r²SCAN on r²SCAN+rVV10 geometries predicts that a surface Si atom (bonded to F and 3 N; 1.7 Å below the adsorbate-free surface's top heavy atom) beside adsorbed atomic O on a-Si3N4 terminated by F (4.3 nm⁻²) and NH (4.3 nm⁻²) (coverage 0.86 per nm²) (remark: one small patch, and a learned potential made the glass; the surface is metastable, as it has a lower form; a bond of the surface opens) has a Bader charge of Si (ground state) of 3.14 e and a Bader charge of Si (with the core hole, counting its charge) of 3.24 e.
r²SCAN on r²SCAN+rVV10 geometries gives a Si atom (bonded to 2 H and 2 I) of intact adsorbed SiH2I2 on adsorbate-free Co(0001) (coverage 1.19 per nm²) (remark: at best metastable, as a reacted form is lower) a Bader charge of Si (ground state) of 1.99 e, a Bader charge of Si (with the core hole, counting its charge) of 0.71 e and an adsorbate's gain of Bader electrons with the core hole (which overstates the charge transfer) of 1.10.
r²SCAN on r²SCAN+rVV10 geometries predicts that a Si atom (in Cl3Si; bonded to 3 Cl, and to O of the surface) of reacted SiHCl3 (split into Cl3HOSi (with OH from the slab, with no bond to the surface) and H (on Si)) on Si0.5Ge0.5(100), with OH on each dimer's Si and H on its Ge, on alternate sides of the row (coverage 0.82 per nm²) (remark: one random arrangement of the alloy; other products may be lower) has a Bader charge of Si (ground state) of 2.99 e, a Bader charge of Si (with the core hole, counting its charge) of 2.67 e and an adsorbate's gain of Bader electrons with the core hole (which overstates the charge transfer) of 0.24.
r²SCAN on r²SCAN+rVV10 geometries gives a surface Si atom (bonded to 2 Si and 4 Ti, and to S of the adsorbate; 0.1 Å below the adsorbate-free surface's top heavy atom) beside adsorbed atomic S on bare C54-TiSi2(001) (coverage 0.64 per nm²) (remark: the thin slab distorts; the surface is metastable, as it has a lower form) a Bader charge of Si (ground state) of -0.05 e and a Bader charge of Si (with the core hole, counting its charge) of -0.81 e.
DFT-r2SCAN predicts that a pair made of a N substitutional on C and a Ge substitutional on Si (N_{C}–Ge_{Si}) in 4H-SiC [P63mc] (4H polytype, charge +1, on the Si site with 4 C at 1.89 to 1.90 Å and the C site with 4 Si at 1.88 to 1.90 Å) has a Bader charge of Si (mean over 3 atoms 2.4 Å from the defect's centre) of 2.82 e, a Bader charge of C (mean over 3 atoms 2.4 Å from the defect's centre) of -2.44 e, a Bader charge of C (mean over 6 atoms 3.2 Å from the defect's centre) of -2.76 e and a Bader charge of C (mean over 3 atoms 3.9 Å from the defect's centre) of -2.77 e.
DFT-r2SCAN predicts that a pair made of a Si substitutional on Zr and a La substitutional on Zr (Si_{Zr}–La_{Zr}) in m-ZrO2 (charge -1, atom: Si with 4 O at 1.63 to 1.69 Å, part of the defect) has a Bader charge of Si (ground state) of 3.16 e.
r²SCAN on r²SCAN+rVV10 geometries predicts that a Si atom (in C4H12N2Si; bonded to 2 N, and to 2 Ir of the surface) of reacted SiH2(NMe2)2 (split into C4H12N2Si (on Ir) and 2 × H (on Ir)) on adsorbate-free Ir(111) (coverage 0.98 per nm²) (remark: other products may be lower) has a Bader charge of Si (ground state) of 2.44 e, a Bader charge of Si (with the core hole, counting its charge) of 1.45 e and an adsorbate's gain of Bader electrons with the core hole (which overstates the charge transfer) of 1.71.
r²SCAN on r²SCAN+rVV10 geometries gives a surface Si atom (bonded to F and 3 Si, and to N of the adsorbate; 1.2 Å below the adsorbate-free surface's top heavy atom) beside intact adsorbed Zr(NMe2)4 on Si(100)-(2×1) with the dangling bond of every dimer atom saturated by one F (coverage 0.85 per nm²) (remark: at best metastable, as a reacted form is lower) a Bader charge of Si (ground state) of 1.22 e and a Bader charge of Si (with the core hole, counting its charge) of 0.10 e.
r²SCAN on r²SCAN+rVV10 geometries gives a Si atom (bonded to 3 H and N) of intact adsorbed trisilylamine on bare cubic TaN(100), distorted (coverage 0.65 per nm²) (remark: the thin slab distorts; the surface is metastable, as it has a lower form; at best metastable, as a reacted form is lower; a bond of the surface opens) a Bader charge of Si (ground state) of 2.73 e, a Bader charge of Si (with the core hole, counting its charge) of 1.86 e and an adsorbate's gain of Bader electrons with the core hole (which overstates the charge transfer) of 0.58.
DFT-r2SCAN predicts that Si diffusion via vacancies in tetragonal IrO2 [P42/mnm] (on Ir's site, paired with a vacancy of Ir) has a Bader charge of Si (at the transition state) of 3.33 e, a magnetic moment of Si (at the transition state) of 0 μB, a relaxation volume (at the transition state) of -4.4 Å³ and a shortest Si-O distance (at the transition state) of 1.69 Å.
r²SCAN on r²SCAN+rVV10 geometries gives a surface Si atom (bonded to 4 O, and to N of the adsorbate; 1.0 Å below the adsorbate-free surface's top heavy atom) beside intact adsorbed ZrCp(NMe2)3 on amorphous SiO2 after drying, with 1.4 free OH/nm² and exposed, strained Si centers (coverage 0.69 per nm²) (remark: one small patch, and a learned potential made the glass; the surface is metastable, as it has a lower form; partly dissociated, with a bond stretched by over 18%; at best metastable, as a reacted form is lower) a Bader charge of Si (ground state) of 3.19 e and a Bader charge of Si (with the core hole, counting its charge) of 3.23 e.
r²SCAN on r²SCAN+rVV10 geometries predicts that a Si atom (in C3H9Si; bonded to 3 C, and to F of the surface) of reacted SiMe3Cl (split into C3H9Si (on F) and Cl (on Zn)) on wurtzite ZnO(10-10) face after fluorination to 11.9 F atoms per nm² (coverage 0.75 per nm²) (remark: the surface is metastable, as it has a lower form; other products may be lower) has a Bader charge of Si (ground state) of 2.90 e, a Bader charge of Si (with the core hole, counting its charge) of 2.08 e and an adsorbate's gain of Bader electrons with the core hole (which overstates the charge transfer) of 0.18.
DFT-r2SCAN predicts that a pair made of a Li interstitial and a Si substitutional on Hf (Li_{i}–Si_{Hf}) in monoclinic HfO2 [P21/c] (charge +1, atom: Si with 5 O at 1.67 to 1.84 Å and 1 Li at 2.43 Å, part of the defect) has a Bader charge of Si (ground state) of 3.15 e.
DFT-r2SCAN gives a pair made of a Si substitutional on B and a Si substitutional on B (Si_{B}–Si_{B}) in h-BN (at the measured lattice, charge 0, atom: Si with 3 N at 1.74 to 1.75 Å and 1 B at 2.13 Å, part of the defect) a Bader charge of Si (ground state) of 2.17 e.
DFT-r2SCAN gives a Si substitutional on Al (Si_{Al}) in tetragonal Ru2Al3 [I4/mmm] (the lowest of the inequivalent sites) a Bader charge of Si of 0.10 e, a magnetic moment of Si of 0 μB, a relaxation volume of -2.1 Å³, a shortest Si-Ru distance of 2.44 Å and a shortest Si-Al distance of 2.69 Å.
DFT-r2SCAN predicts that a Si atom (bonded to 4 O at 1.59 to 1.66 Å; 5.0 Å into the amorphous SiO2 from the electrode's outer plane) in a stack of amorphous SiO2 MIM capacitor with Pt(111) electrodes (remark: one small model of the interface; the stack has a lower, rebuilt form) has a Bader charge of Si (ground state) of 3.33 e and a gain of electrons on the atom with a core hole (in the bands within about 1 eV of the Fermi level) of 0.00.
r²SCAN on r²SCAN+rVV10 geometries predicts that a Si atom (in ClSi; bonded to Cl, and to 4 Ta of the surface) of reacted Si2Cl6 (split into ClSi (on Ta), 5 × Cl (on Ta) and Si (on Ta)) on adsorbate-free Ta(110) (coverage 0.81 per nm²) (remark: other products may be lower) has a Bader charge of Si (ground state) of 0.10 e, a Bader charge of Si (with the core hole, counting its charge) of -0.41 e and an adsorbate's gain of Bader electrons with the core hole (which overstates the charge transfer) of 1.25.
DFT-r2SCAN gives a pair made of a Si substitutional on Ga and a Cd substitutional on Ga (Si_{Ga}–Cd_{Ga}) in wurtzite GaN [P63mc] (charge 0, atom: Si with 4 N at 1.73 to 1.79 Å, part of the defect) a Bader charge of Si (ground state) of 3.04 e.
DFT-r2SCAN gives a pair made of an O-site vacancy and Si on the Hf site (V_{O}–Si_{Hf}) in hafnon (HfSiO4) (charge -2) a Bader charge of Si (one atom 1.2 Å from the defect's centre) of 1.71 e, a Bader charge of O (one atom 2.3 Å from the defect's centre, the lower in value of 2 sorts there) of -1.59 e, a Bader charge of O (one atom 2.3 Å from the defect's centre, the higher in value of 2 sorts there) of -1.49 e, a Bader charge of O (one atom 2.5 Å from the defect's centre) of -1.49 e, a Bader charge of Si (one atom 2.5 Å from the defect's centre) of 1.88 e and a Bader charge of O (one atom 2.6 Å from the defect's centre) of -1.48 e.
r²SCAN on r²SCAN+rVV10 geometries gives a Si atom (in Cl3Si; bonded to 3 Cl, and to O of the surface) of reacted SiCl4 (split into Cl3Si (on La and O) and Cl (on La)) on pristine hexagonal La2O3(0001) (coverage 0.83 per nm²) (remark: other products may be lower; a little less sure, as it converged slowly) a Bader charge of Si (with the core hole, counting its charge) of 2.62 e and an adsorbate's gain of Bader electrons with the core hole (which overstates the charge transfer) of 0.30.